Calculated properties

- glassy phosphosilicate network of composition Si32P4O74 with 0.125 P atoms per Si, reaction Si-O + H2 → Si-H + H-O of one molecule with one Si-O bond, a single typical 1.63 Å bond between the attacked Si (bound to 4 O) and the leaving O (bound to 2 Si, bond angle 130°): PBE0-D3(BJ) on r2SCAN+rVV10 geometries (remark: barely checked against measurements; the glass is a bond-switching model; probably about 0.2 eV too low, to judge by coupled cluster on molecules) energy of the transition state with respect to the separated reactants (free molecule and glass) 2.66 eV, energy barrier relative to the most stable pre-reaction complex at the bond 2.79 eV
- amorphous MgAl2O4, reaction Mg-O + H2O → Mg-OH + H-O of one molecule with one Mg-O bond, at one 1.97 Å bond picked for a low transition state, with the attacked Mg bonded to 5 O, and the leaving O to 1 Al and 2 Mg at angles of 94° and 137° to the bond: PBE0-D3(BJ) on r2SCAN+rVV10 geometries (remark: the same calculation in r2SCAN+rVV10 missed its lab check on reaction energies; a learned potential made the glass; other bonds change too; the search is unsure in glasses with a metal; the molecule falls apart with no barrier; the attacked bond doesn't fully break) ΔE_r with respect to the isolated gas molecule and the empty glass host (exothermic if < 0) -0.62 eV
- bare Si(100), with buckled dimers (p(2×2)), band of the rock of CH3 bonded to N (the 3rd highest in wavenumber of 3 such; 2 modes per cell) at the reacting site after the step SiMe3(NMe2) → SiMe3* + NMe2*, 1.2 nm² cell: rev-vdW-DF2 (remark: the product may have lower forms) intensity-weighted mean harmonic frequency 1052 cm^-1
- cyclo[CCH2CH2CH(O)CHCH2CH2CH](ads) + O(ads) → cyclo[CCH(O)CH2CH2CCHCH2CH2](ads) + OH(ads) on Ru(0001): harmonic transition-state theory on optB88-vdW//rev-vdW-DF2 (remark: the same calculation in rev-vdW-DF2 missed its lab check on barriers) lg(k_f/s⁻¹) at 200 °C, site-normalised, unit coverages -0.8, lg(k_f/s⁻¹) at 300 °C, site-normalised, unit coverages 1.7, lg(k_f/s⁻¹) at 400 °C, site-normalised, unit coverages 3.4, log10 of the reverse rate constant in s⁻¹ at 300 °C, per site at unit coverages 5.4
- (112) slab of tetragonal MoSi2 with one Rh atom substituted at the Mo site 1.1 Å below its Si-terminated surface: rev-vdW-DF2 vertical position of Rh above the clean surface's outermost atoms -1.34 angstrom, Rh off-centering distance 0.19 angstrom, closest rhodium–silicon contact distance 2.46 angstrom, Rh Bader charge -0.89 e, greatest distance moved by a host atom 0.30 angstrom
- the reaction SiN(CH3)2* → N(CH3)2* + Si* on W(110): RPBE//rev-vdW-DF2 (remark: not checked against measurements) Δ_rE for separately adsorbed species 0.22 eV
- amorphous Al2O3 with 7.2 OH per nm², surface Al atom (bonded to 2 O, and to 2 F of the adsorbate; 0.5 Å below the adsorbate-free surface's top heavy atom) beside reacted F2 (split into 2 × F (on Al)), coverage 0.90 per nm²: r2SCAN ΔSCF on r2SCAN+rVV10 geometries (remark: its lab check passed, but had no case like this; one small patch, and a learned potential made the glass; the surface is metastable, as it has a lower form; its calibration, in a metal, may not carry over; other products may be lower) binding energy E_b of the aluminum 2p3/2 level with respect to the vacuum level of the surface without adsorbates (calibrated to one measured line) 80.10 eV
- arsenic-doped 4H-SiC (P6_3mc) with [As_Si] = 7.6×10²⁰ cm⁻³ (1.56% of that sublattice), periodically repeated neutral dopants, k site coordinated by 4 C, r2SCAN lattice constants of the pristine host, site symmetry 3m, no SOC: HSE06 on r2SCAN geometries (remark: not checked against measurements) computed undoped band-gap energy E_g0 3.136 eV